First-principles data

1. reaction Rh(C2H4)2(Cp)* → Rh(C2H4)(Cp)* + C2H4* on Si-terminated MnP-type RhSi(011) (axes b < a < c): RPBE//rev-vdW-DF2 saddle-point energy with respect to the gaseous reactant 0.91 eV
2. surface reaction CH$_3$CH$_2$I(ads) → CH$_2$CH$_2$I(ads) + H(ads) on Ru(0001) precovered with 1.9 ethylcyclopentadienyl groups per nm², surface cell area 1.59 nm²: optB88-vdW//rev-vdW-DF2 (remark: the same calculation in rev-vdW-DF2 missed its lab check on clean surfaces' barriers; any barrier to entering the layer is left out; the saddle is mainly another motion than the bond's breaking; a reactant or product has no intact minimum; further bonds break past the saddle) saddle-point energy with respect to the gaseous reactant -1.21 eV
3. SiBr$_3$I* dissociation into SiBr$_3$* and I* on the Si-terminated C49-TiSi$_2$(021) surface (a < c < b): RPBE//rev-vdW-DF2 saddle-point energy with respect to the gaseous reactant 0.43 eV
4. reaction Ir(MeCp)(chd)* → Ir(cyclo[C(CH2)CHCHCHCH])(chd)* + H* on Ir(111) precovered with 1.2 (MeCp) per nm², 1.61 nm² cell, chd: 1,3-cyclohexadiene: optB88-vdW//rev-vdW-DF2 (remark: the same calculation in rev-vdW-DF2 missed its lab check on clean surfaces' barriers; any barrier to entering the layer is left out) saddle-point energy with respect to the gaseous reactant -0.20 eV
5. elementary step *N$_2$H$_4$ → 2 *NH$_2$ on Rh(111) in the presence of 7.9 preadsorbed NH species per nm², surface cell area 1.01 nm²: optB88-vdW//rev-vdW-DF2 (remark: the same calculation in rev-vdW-DF2 missed its lab check on clean surfaces' barriers; the barrier may be too high, as the path starts above the reactants' lowest state; the layer rearranges into a higher form than its reference, and a lower one may exist; any barrier to entering the layer is left out) saddle-point energy with respect to the gaseous reactant 0.27 eV
6. reaction Cu(acac)2* → Cu(acac)* + acac* on Al-terminated θ-CuAl2(001) precovered with 15.9 Al per nm², 1.83 nm² cell, acac: acetylacetonate: rev-vdW-DF2 (remark: this method missed its lab check on clean surfaces' barriers; the saddle is mainly another motion than the bond's breaking) saddle-point energy with respect to the gaseous reactant -4.29 eV
7. *NH$_3$ → *NH$_2$ + *H on CO*-precovered Mo(110), 7.1 CO* nm⁻², surface cell area 1.12 nm²: r2SCAN+rVV10//rev-vdW-DF2 (remark: the same calculation in rev-vdW-DF2 missed its lab check on clean surfaces' barriers; the layer rearranges into a higher form than its reference, and a lower one may exist; any barrier to entering the layer is left out) saddle-point energy with respect to the gaseous reactant -0.54 eV
8. the reaction Ta((CH3)3CN)(N(CH3)2)3* → Ta((CH3)3CN)(N(CH3)2)2* + N(CH3)2* on Al-terminated Al3Ta(110): RPBE//rev-vdW-DF2 saddle-point energy with respect to the gaseous reactant 0.77 eV